LiIO3 (P63), +3% uniaxial strain along [0001] by GGA-PBEsol → computed electronic band gap 3.3 eV [observed: unstrained LiIO3 (P63): band gap 4.37 eV (298 K)]
Mo3S4Se4Ti (Pmm2), under biaxial strain of +2% in the (010) plane by r2SCAN+rVV10 → E_strain 10.50 meV/atom, direction-averaged in-plane stress σip (positive for tension) 4.360 GPa